(100) face of MgO with no adsorbed species, one impact of a neutral 35 eV Ar atom, incident along the normal, aimed at a point 0.1 Å from the highest Mg atom, on a line that passes 0.10 Å from Mg at the top and 0.09 Å from O 2.1 Å below the top, slab at 0 K by r2SCAN molecular dynamics (remark: not checked against measurements; one trajectory, not a mean) → polar exit angle θ_f of scattered Ar, measured from the normal 6 degrees, deflection angle of the reflected Ar from its incoming direction 174 degrees